{"formula": "amorphous InGaZnO4 with a low mass density of 4.75 g cm⁻³", "case": "O atom (bonded to 2 In and 2 Zn; 3.89 Å from the defect) at interstitial H (charge +1; as a hydroxyl; nearest metals Ga at 2.4 Å, In at 2.7 Å, Zn at 2.9 Å, In at 2.9 Å and Zn at 3.2 Å)", "xc": "LAK on r²SCAN geometries", "remark": "such values missed their lab check; a learned potential made the glass", "¹⁷O quadrupole coupling C_Q (eQV_zz/h) [MHz]": 1.91}